| crystal | space group | case | theory | remark | result | experimental value |
|---|---|---|---|---|---|---|
| WCr2P3 | P-6m2 | Fe substituting for Cr, 1 in 8 | DFT (PBEsol) | - | DOS within ~0.4 eV of E_F 0.555 states/eV per atom; spin polarization P close to the Fermi level -1.04 %; max. atomic spin moment m_s 1.175 μB | - |
| CrMnTe2 | P4/mmm | - | DFT (PBE) | - | formation energy per atom 0.01 eV per atom | - |
| GeBi₂Sb₂Te₇ | P3m1, No. 156 | V_Sb⁰ center (site 2 of 2), 36-atom cell | r2SCAN+rVV10 | - | computed largest spacing between adjacent energy levels near the Fermi level 0.516 eV; computed HOMO-LUMO gap 0.000 eV | - |
| MoVS₄ | P6̄m2, No. 187 | Fe_V center, 1 in 4 | PBE+D3(BJ) | - | lattice parameter along the a axis 3.123 angstrom; cell parameter along the c axis 11.82 angstrom; doped-site bond distance d_avg, averaged over the 6 nearest neighbours 2.282 angstrom; volume change per atom -1.353 % | - |
| WRu (112̄0) surface | R3̄m, No. 166 | 4.1 Å film | DFT (PBEsol) | - | computed bandgap 0.00 eV | bulk WRu (phase not stated): band gap 0 eV (a metal, no gap) |
| In2AlAs3 | P3m1 | (11-20) surface, 6.4 Å film | DFT (PBE) | - | mean NN distance 2.563 angstrom; height difference between the highest and lowest nuclei in the film 4.916 angstrom; smallest interatomic separation 2.449 angstrom | - |
| ScGa₃Al₂N₆ | Cm, No. 8 | C_N center (next to 2 Ga and 2 Sc), 8.33% C | DFT-LDA | - | total spin magnetic moment of the cell 1 μB; max. atomic spin moment m_s 0.632 μB | - |
| InGaSe₂ | P6̄m2, No. 187 | Pb_In center, 1 in 8 | PBE+D3(BJ) | doubtful: the moment doesn't fit the electron count, so bands are partly filled on this k-mesh | total spin magnetic moment of the cell 0.720 μB; max. atomic spin moment m_s 0.072 μB | - |